HfCl4 adsorbed on a full inhibitor layer of dichlorodimethylsilane (bound by SiMe2Cl2 + H* → SiC2H6Cl* + HCl; 2.8 per nm²), less one molecule per cell, on amorphous SiO2 with 4.1 OH per nm² (1.45 nm² cell, gas at 10 Pa) was studied in transition-state theory on HSE06-D3(BJ)//r2SCAN+rVV10 (remark: not checked against measurements; one patch of a glass that a learned potential made; the slab has a lower form; with estimated vibrations), where its log10(equilibrium coverage) of the molecularly adsorbed species at 250 °C, as a fraction of sites and with reactions neglected equals -3.6.
Tricarbonyl(cycloheptatriene)molybdenum adsorbed on a full inhibitor layer of acetic acid (bound by AcOH + OH* → C2H3O2* + H2O; 5.4 per nm²) on amorphous Al2O3 surface with an OH density of 7.2 nm⁻² (1.11 nm² cell, gas at 10 Pa) was studied in transition-state theory on ωB97M-V//r2SCAN+rVV10 (remark: not checked against measurements; one patch of a glass that a learned potential made; the reference layer relaxed to a lower form; the slab has a lower form; with estimated vibrations), where its log10(equilibrium coverage) of the molecularly adsorbed species at 250 °C, as a fraction of sites and with reactions neglected equals -7.2.
Within transition-state theory on HSE06-D3(BJ)//r2SCAN+rVV10, HfI4 adsorbed on a full inhibitor layer of (dimethylamino)trimethylsilane (bound by SiMe3(NMe2) + H* → SiC3H9* + C2H7N; 2.5 per nm²) on amorphous HfO2 surface with an OH density of 6.7 nm⁻² (1.19 nm² cell, gas at 10 Pa) (remark: not checked against measurements; one patch of a glass that a learned potential made; with estimated vibrations) is found to have a log10(equilibrium coverage) of the molecularly adsorbed species at 250 °C, as a fraction of sites and with reactions neglected of -0.2.
Within transition-state theory on r2SCAN+rVV10, p-toluidine adsorbed on TiN (100), bare (1.16 nm² cell, gas at 10 Pa) (remark: not checked against measurements) is found to have a log10(equilibrium coverage) of the molecularly adsorbed species at 250 °C, as a fraction of sites and with reactions neglected of -0.5.
Within transition-state theory on r2SCAN+rVV10, tetrakis(ethylmethylamido)hafnium adsorbed on a full inhibitor layer of 3-hexyne (bound by hexyne → C6H9* + ½ H2; 3.2 per nm²), less one molecule per cell, on Ru(0001) (clean surface) (1.57 nm² cell, gas at 10 Pa) (remark: not checked against measurements; with estimated vibrations) is found to have a log10(equilibrium coverage) of the molecularly adsorbed species at 250 °C, as a fraction of sites and with reactions neglected of -10.1.
H2O adsorbed on a full inhibitor layer of 3-hexyne (bound by hexyne → C6H9* + ½ H2; 3.3 per nm²) on Mo(110) (clean surface) (1.54 nm² cell, gas at 10 Pa) was studied in transition-state theory on optB88-vdW//r2SCAN+rVV10 (remark: r2SCAN+rVV10 missed its lab check on layers' densities and losses), where its log10(equilibrium coverage) of the molecularly adsorbed species at 250 °C, as a fraction of sites and with reactions neglected equals -8.7.
Within transition-state theory on r2SCAN+rVV10, SiH3Cl adsorbed on amorphous Si3N4 with 4.3 NH2 and 4.3 NH per nm² (1.16 nm² cell, gas at 10 Pa) (remark: not checked against measurements; one patch of a glass that a learned potential made; the slab has a lower form) is found to have a log10(equilibrium coverage) of the molecularly adsorbed species at 250 °C, as a fraction of sites and with reactions neglected of -5.6.
HfCl4 adsorbed on a full inhibitor layer of (dimethylamino)dimethyl(octyl)silane (bound by SiMe2(nOct)(NMe2) → SiC11H26N* + CH3*; 1.3 per nm²), less one molecule per cell, on W(110) (clean surface) (1.48 nm² cell, gas at 10 Pa) was studied in transition-state theory on r2SCAN+rVV10 (remark: not checked against measurements; with estimated vibrations), where its log10(equilibrium coverage) of the molecularly adsorbed species at 250 °C, as a fraction of sites and with reactions neglected equals 0.0.
Within transition-state theory on optB88-vdW//r2SCAN+rVV10, pentakis(dimethylamido)tantalum adsorbed on a full inhibitor layer of acetylacetone (enol) (bound by Hacac → C5H7O2* + ½ H2; 2.7 per nm²) on Cu(111) (clean surface) (1.48 nm² cell, gas at 10 Pa) (remark: not checked against measurements; with estimated vibrations) is found to have a log10(equilibrium coverage) of the molecularly adsorbed species at 250 °C, as a fraction of sites and with reactions neglected of -8.2.
Si3H8 adsorbed on amorphous Si2N2O functionalized with NH2 at 1.7/nm², OH at 3.4/nm² and NH at 3.4/nm² (1.18 nm² cell, gas at 10 Pa) was studied in transition-state theory on optB88-vdW//r2SCAN+rVV10 (remark: not checked against measurements; one patch of a glass that a learned potential made; the slab has a lower form), where its log10(equilibrium coverage) of the molecularly adsorbed species at 250 °C, as a fraction of sites and with reactions neglected equals -7.0.
HfCl4 adsorbed on a full inhibitor layer of ethanol (bound by EtOH + OH* → C2H5O* + H2O; 4.7 per nm²) on amorphous Ta2O5 surface with an OH density of 4.7 nm⁻² (1.27 nm² cell, gas at 10 Pa) was studied in transition-state theory on rev-vdW-DF2//r2SCAN+rVV10 (remark: not checked against measurements; one patch of a glass that a learned potential made; the slab has a lower form; with estimated vibrations), where its log10(equilibrium coverage) of the molecularly adsorbed species at 250 °C, as a fraction of sites and with reactions neglected equals -9.8.
(dimethylamino)trimethylsilane adsorbed on (0001)-oriented 4H-SiC whose topmost Si atoms each carry one OH (0.98 nm² cell, gas at 10 Pa) was studied in transition-state theory on r2SCAN+rVV10 (remark: not checked against measurements; on the hexagonally stacked one of this polytype's two terraces), where its log10(equilibrium coverage) of the molecularly adsorbed species at 250 °C, as a fraction of sites and with reactions neglected equals -8.4.